| Formula | Symmetry | System | Functional | Result |
|---|---|---|---|---|
| monazite-type CaSeO$_4$ | P2$_1$/c, #14 | - | r²SCAN | static dielectric constant κ 9.3 |
| SrNi$_2$As$_2$O$_8$ | R-3, #148 | T = 300 K | r2SCAN+U | wavenumber below which vibrational modes carry 50% of the heat current 102 cm-1; wavenumber below which vibrational modes carry 90% of the heat current 355 cm-1 |